First-principles data

formula & functional & remark & pair binding energy for neutral pair from neutral constituents (energy released on pairing) [eV] \\
\hline
V_N–Cd_B pair in isolated 1L h-BN & r2SCAN+rVV10 & depends on the cell's size; not checked against measurements & 6.93 \\
Ti_Mo+V_Te defect complex in free-standing 2H-MoTe$_2$ single layer & rev-vdW-DF2 & not checked against measurements & 0.38 \\